First-principles data

Q: What does r²SCAN-D4/SMD//B3LYP-D4 give for the HF2⁻-induced splitting of the Si–Si linkage in Si(SiH3)2(OH)-SiH3 (a molecular model of silicon) in water with NH4⁺ present (associative route in 1 M pre-associated etchant with 3 extra explicit solvent waters) (remark: this method missed its lab check)?
A: The Gibbs energy barrier at 25 °C (largest rise from the reactants or any minimum reached first) is 91.1 kJ/mol and the log10 of the Eyring rate per bond in s⁻¹ (25 °C, 1 mol/L of preassociated etchant) is -3.2.

Task: estimate the r²SCAN-D4/SMD//B3LYP-D4 result for H3O⁺-assisted Si–O bond scission by HF in the titanium silicate cluster Si(OH)3-OTi(OH)3 in water (associative route in 1 M pre-associated etchant with 3 extra explicit solvent waters) (remark: this method missed its lab check; the metal has fewer neighbors than in many solids, so may react far more easily than its film; the metal may hold too few waters; forms with a further bridge, which can be much lower, were left out).
Answer: Gibbs energy barrier at 25 °C (largest rise from the reactants or any minimum reached first) 37.5 kJ/mol and log10 of the Eyring rate per bond in s⁻¹ (25 °C, 1 mol/L of preassociated etchant) 6.2

Q: What does PBE0-D3(BJ)/SMD//B3LYP-D4 give for the Si–H bond-breaking reaction of Si(GeH3)(SiH3)(OH)–H, a cluster model for SiGe, with HF2⁻(aq) (plus 3 explicit H2O, etchant conc. 1 M, proceeding associatively) (remark: this method missed its lab check)?
A: The Gibbs energy barrier at 25 °C (largest rise from the reactants or any minimum reached first) is 52.9 kJ/mol and the log10 of the Eyring rate per bond in s⁻¹ (25 °C, 1 mol/L of etchant) is 3.5.

Task: estimate the r²SCAN-D4/SMD//B3LYP-D4 result for the oxidation by H2O2(aq) combined with H3O⁺ of the germanium-silicon bond in the GeH2(SiH3)-SiH3 cluster used to model SiGe (3 extra waters included explicitly, relative to the preassociated etchant at 1 M, single-step oxidation path) (remark: this method missed its lab check; ωB97M-V's barriers for Ge and SiGe are far above those from measured etch rates).
Answer: Gibbs energy barrier at 25 °C (largest rise from the reactants or any minimum reached first) 84.1 kJ/mol and log10 of the Eyring rate per bond in s⁻¹ (25 °C, 1 mol/L of preassociated etchant) -1.9

Q: What does r²SCAN-D4/SMD//B3LYP-D4 give for aqueous-phase scission of the gallium–phosphorus bond in GaCl2(H2O)-PH2 (a molecular model for GaP) by HF (3 additional explicit water molecules, 1 M etchant, pathway in which the metal first binds the incoming group) (remark: this method missed its lab check; the metal has fewer neighbors than in many solids, so may react far more easily than its film; the metal may hold too few waters; ωB97M-V's barriers on metals are below measured ones)?
A: The Gibbs energy barrier at 25 °C (largest rise from the reactants or any minimum reached first) is 30.0 kJ/mol and the log10 of the Eyring rate per bond in s⁻¹ (25 °C, 1 mol/L of etchant) is 7.5.

Task: estimate the ωB97M-V/C-PCM//B3LYP-D4 result for the breaking of the Ge-O bond in a cluster model of SiGe, GeH2(SiH3)-OH, on reaction with F⁻ in the aqueous phase (plus 3 explicit H2O, etchant conc. 1 M, proceeding associatively) (remark: this method missed its lab check; rough, as its top isn't a saddle).
Answer: Gibbs energy barrier at 25 °C (largest rise from the reactants or any minimum reached first) 86.3 kJ/mol and log10 of the Eyring rate per bond in s⁻¹ (25 °C, 1 mol/L of etchant) -2.3

Task: estimate the ωB97M-V/SMD//B3LYP-D4 result for OH⁻-induced Si–C bond scission in SiF3–CH3 (low-k OSG cluster model) in aqueous solution (plus 6 explicit H2O, etchant conc. 1 M, proceeding associatively) (remark: this method missed its lab check).
Answer: Gibbs energy barrier at 25 °C (largest rise from the reactants or any minimum reached first) 138.9 kJ/mol, log10 of the Eyring rate per bond in s⁻¹ (25 °C, 1 mol/L of etchant) -11.5 and log10 of the second-order Eyring rate constant per bond in L mol⁻¹ s⁻¹ (25 °C, dilute limit) -3.0

Task: estimate the PBE0-D3(BJ)/SMD//B3LYP-D4 result for the H3PO4-assisted hydrolysis of the Si–N bond of Si(NH2)2-NH in the Si(NH2)2NH(SiH2NH) ring (a silicon nitride cluster model) in aqueous solution (plus 3 explicit H2O, etchant conc. 1 M, proceeding associatively) (remark: this method missed its lab check; probably overstates the barrier, as another protonated group would leave first; another path, with a much lower barrier, may be taken instead; ωB97M-V's Si-N barriers are far below those from measured etch rates).
Answer: Gibbs energy barrier at 25 °C (largest rise from the reactants or any minimum reached first) 84.1 kJ/mol and log10 of the Eyring rate per bond in s⁻¹ (25 °C, 1 mol/L of etchant) -1.9

Task: estimate the LC-ωPBE-D3(BJ)/SMD//B3LYP-D4 result for the aqueous oxidation of the Si-Si bond of SiH2(OH)-SiH2OH (a cluster model of silicon) by H2O2 (3 further explicit waters, etchant at 1 mol/L, multistep oxidation) (remark: this method missed its lab check).
Answer: Gibbs energy barrier at 25 °C (largest rise from the reactants or any minimum reached first) 110.7 kJ/mol and log10 of the Eyring rate per bond in s⁻¹ (25 °C, 1 mol/L of etchant) -6.6

Task: estimate the PBE0-D3(BJ)/SMD//B3LYP-D4 result for the oxidation of the Ge–Si linkage in the SiGe model compound GeH2(OH)–SiH3 with AcOOH in H2O (3 more waters included explicitly, 1 mol dm⁻³ etchant, oxidation proceeds stepwise) (remark: this method missed its lab check; ωB97M-V's barriers for Ge and SiGe are far above those from measured etch rates).
Answer: Gibbs energy barrier at 25 °C (largest rise from the reactants or any minimum reached first) 73.5 kJ/mol and log10 of the Eyring rate per bond in s⁻¹ (25 °C, 1 mol/L of etchant) -0.1

Task: estimate the LC-ωPBE-D3(BJ)/SMD//B3LYP-D4 result for the aqueous Si–O bond-breaking reaction between H2O and SiF3-OGe(OH)3 (a molecular model of the oxide of SiGe) (neat H₂O, associative path, 3 added explicit H₂O) (remark: this method missed its lab check).
Answer: Gibbs energy barrier at 25 °C (largest rise from the reactants or any minimum reached first) 31.1 kJ/mol and log10 of the Eyring rate per bond in s⁻¹ (25 °C, in pure water) 7.3

Q: What does DLPNO-CCSD(T)/CBS//B3LYP-D4 plus ωB97M-V/SMD solvation give for the aqueous cleavage of the Si-O bond of Si(CH3)3-OSiH3 (a cluster model of a low-k organosilicate) by HF with H3O⁺ (3 further explicit waters, etchant at 1 mol/L, its parts already together, direct path with no adduct) (remark: this method missed its lab check)?
A: The Gibbs energy barrier at 25 °C (largest rise from the reactants or any minimum reached first) is 87.6 kJ/mol and the log10 of the Eyring rate per bond in s⁻¹ (25 °C, 1 mol/L of preassociated etchant) is -2.6.

Task: estimate the LC-ωPBE-D3(BJ)/SMD//B3LYP-D4 result for Si–N bond cleavage in the silicon oxynitride cluster model Si(OSiH3)2(OH)-NHSiH3 by OH⁻ in aqueous solution (plus 3 explicit H2O, etchant conc. 1 M, proceeding associatively) (remark: this method missed its lab check; ωB97M-V's Si-N barriers are far below those from measured etch rates).
Answer: Gibbs energy barrier at 25 °C (largest rise from the reactants or any minimum reached first) 48.0 kJ/mol and log10 of the Eyring rate per bond in s⁻¹ (25 °C, 1 mol/L of etchant) 4.4

Q: What does PBE0-D3(BJ)/SMD//B3LYP-D4 give for Si–Si bond scission by HF2⁻ in water for the silicon model cluster SiF3–SiH3 (plus 3 explicit H2O, etchant conc. 1 M, proceeding associatively) (remark: this method missed its lab check)?
A: The Gibbs energy barrier at 25 °C (largest rise from the reactants or any minimum reached first) is 63.3 kJ/mol and the log10 of the Eyring rate per bond in s⁻¹ (25 °C, 1 mol/L of etchant) is 1.7.

Q: What does ωB97M-V/SMD//B3LYP-D4 give for aqueous Si–C hydrolysis by H2O in SiC or SiCO modeled as a Si(OH)3-C(SiH3)3 cluster (alternative associative route rather than the lowest found, in neat water with 3 additional explicit waters) (remark: this method missed its lab check)?
A: The Gibbs energy barrier at 25 °C (largest rise from the reactants or any minimum reached first) is 128.4 kJ/mol.

Task: estimate the r²SCAN-D4/SMD//B3LYP-D4 result for the aqueous oxidation of the Si-Si bond of SiH(SiH3)2-SiH3 (a cluster model of silicon) by H2O2 with F⁻ (1 mol dm⁻³ preassociated etchant, 3 further water molecules treated explicitly, oxidation in more than one elementary step) (remark: this method missed its lab check).
Answer: Gibbs energy barrier at 25 °C (largest rise from the reactants or any minimum reached first) 65.1 kJ/mol and log10 of the Eyring rate per bond in s⁻¹ (25 °C, 1 mol/L of preassociated etchant) 1.4

Task: estimate the LC-ωPBE-D3(BJ)/SMD//B3LYP-D4 result for the oxidation by aqueous H2O2 of the Si–Si bond in silicon modeled as a SiH2(OH)–SiH3 cluster (3 more waters included explicitly, 1 mol dm⁻³ etchant, oxidation proceeds stepwise) (remark: this method missed its lab check).
Answer: Gibbs energy barrier at 25 °C (largest rise from the reactants or any minimum reached first) 109.3 kJ/mol and log10 of the Eyring rate per bond in s⁻¹ (25 °C, 1 mol/L of etchant) -6.4

Task: estimate the ωB97M-V/SMD//B3LYP-D4 result for the aqueous cleavage of the Si-N bond of Si(NH2)2-NH in the ring Si(NH2)2NH(SiH2NH)2 (a cluster model of silicon nitride) by HF with H3O⁺ (3 further explicit waters, etchant at 1 mol/L, its parts already together, an alternative to the lowest path found, associative path) (remark: this method missed its lab check; ωB97M-V's Si-N barriers are far below those from measured etch rates).
Answer: Gibbs energy barrier at 25 °C (largest rise from the reactants or any minimum reached first) 38.9 kJ/mol

Task: estimate the PBE0-D3(BJ)/SMD//B3LYP-D4 result for the aqueous cleavage of the Si-N bond of Si(NHSiH3)2(NH2)-NH2 (a cluster model of silicon nitride) by water (3 further explicit waters, in pure water, an alternative to the lowest path found, associative path) (remark: this method missed its lab check; ωB97M-V's Si-N barriers are far below those from measured etch rates).
Answer: Gibbs energy barrier at 25 °C (largest rise from the reactants or any minimum reached first) 74.8 kJ/mol

Q: What does ωB97M-V/SMD//B3LYP-D4 give for Ge-H cleavage in Ge(GeH3)2(OH)-H by F⁻ (Ge cluster model, aqueous) (direct mechanism with no adduct intermediate, 3 additional explicit waters, etchant concentration 1 mol/L) (remark: this method missed its lab check; rough, as its top isn't a saddle; ωB97M-V's barriers for Ge and SiGe are far above those from measured etch rates)?
A: The Gibbs energy barrier at 25 °C (largest rise from the reactants or any minimum reached first) is 145.5 kJ/mol, the log10 of the Eyring rate per bond in s⁻¹ (25 °C, 1 mol/L of etchant) is -12.7 and the log10 of the second-order Eyring rate constant per bond in L mol⁻¹ s⁻¹ (25 °C, dilute limit) is -12.7.

Task: estimate the LC-ωPBE-D3(BJ)/SMD//B3LYP-D4 result for the wet-chemical step in which aqueous HF2⁻ breaks the Si-Cl bond on post-halogen-etch silicon (modeled as the cluster Si(SiH3)3-Cl) (direct mechanism with no adduct intermediate, 3 additional explicit waters, etchant concentration 1 mol/L) (remark: this method missed its lab check; rough, as its top isn't a saddle).
Answer: Gibbs energy barrier at 25 °C (largest rise from the reactants or any minimum reached first, even off the path) 56.9 kJ/mol and log10 of the Eyring rate per bond in s⁻¹ (25 °C, 1 mol/L of etchant) 2.8

Task: estimate the DLPNO-CCSD(T)/CBS//B3LYP-D4 plus ωB97M-V/SMD solvation result for aqueous-phase scission of the silicon–oxygen bond in SiF3-OSiH3 (a molecular model for SiO2) by H3PO4 (plus 3 explicit H2O, etchant conc. 1 M, proceeding associatively) (remark: this method missed its lab check).
Answer: Gibbs energy barrier at 25 °C (largest rise from the reactants or any minimum reached first) 67.0 kJ/mol and log10 of the Eyring rate per bond in s⁻¹ (25 °C, 1 mol/L of etchant) 1.1

Q: What does ωB97M-V/C-PCM//B3LYP-D4 give for the aqueous oxidation of the Si-Si bond of SiH2(SiH3)-SiH3 (a cluster model of silicon) by H2O2 with F⁻ (1 mol dm⁻³ preassociated etchant, 3 further water molecules treated explicitly, oxidation in more than one elementary step) (remark: this method missed its lab check)?
A: The Gibbs energy barrier at 25 °C (largest rise from the reactants or any minimum reached first) is 98.5 kJ/mol and the log10 of the Eyring rate per bond in s⁻¹ (25 °C, 1 mol/L of preassociated etchant) is -4.5.

Task: estimate the r²SCAN-D4/SMD//B3LYP-D4 result for Si–H bond scission by NH3(aq) in the Si(SiH3)3–H cluster model of Si (3 additional explicit waters, etchant concentration 1 mol/L, direct mechanism with no adduct formation, alternative to the lowest-energy path located) (remark: this method missed its lab check).
Answer: Gibbs energy barrier at 25 °C (largest rise from the reactants or any minimum reached first) 154.9 kJ/mol